Computed values

Task: estimate the r²SCAN with HSE06 band edges result for a silicon dopant on a selenium site (Si(Se)) in ordered Mg0.25Zn0.75Se (space group P-43m) (ordered alloy) (remark: an unsure finite-size correction; the host's gap may be too narrow).
Answer: transition level above valence band (+4/+2) 0.54 eV and transition level below conduction band (+4/+2) 2.10 eV

Q: What does PBEsol on HSE06 geometries give for a fluorine–lithium defect pair (F(O)–Li(Ga)) in monoclinic gallium oxide (charge 0, spin 1/2, on the Ga site with 4 O at a mean 1.84 Å and the O site with 3 Ga at a mean 1.91 Å, about C1 symmetry, nucleus: Ga with 4 O at 1.82 to 1.89 Å, 1.89 Å from the atom with the most spin) (remark: the isotropic part lacks core polarization)?
A: The isotropic ⁶⁹Ga hyperfine coupling a is -69.9 MHz and the axial ⁶⁹Ga hyperfine coupling b (A∥ = a + 2b) is 1.39 MHz.